N_O defect in amorphous InGaZnO4, charge -1, as a nitride ion, with N bonded to Ga at 1.90 Å, Zn at 1.99 Å, In at 2.12 Å, In at 2.22 Å | r2SCAN (remark: a learned potential made the glass) | largest harmonic vibrational wavenumber with only the defect atoms free to move: 718 1/cm | AIM charge q(N) of that atom: -1.56 e